Simulation summary

HSE06+D3 gives Hg3SiO2F6 in P-3m1 a theoretical band gap E_g of 3.73 eV.
HSE06 predicts that beryllium aluminium oxide (BeAl2O4) in P-3m1 has a theoretical band gap E_g of 8.36 eV. Experiment gives BeAl2O4 (chrysoberyl, Pnma) a band gap of 9.0 eV (single crystal).